With DFT (r2SCAN), we obtain for the (010) surface of Hf3Ni2Si4 in C2/m, No. 12 (7.8 Å film) an average distance from each atom to its closest neighbor of 2.403 Å, an extent of the slab's atomic coordinates along the surface normal of 6.214 Å and a smallest interatomic separation of 2.179 Å.
Calculations on the (10-10) surface of TaReSi in P-62m (17.8 Å film) with DFT (r2SCAN) yield an average distance from each atom to its closest neighbor of 2.512 Å, an extent of the slab's atomic coordinates along the surface normal of 16.21 Å and a smallest interatomic separation of 2.344 Å.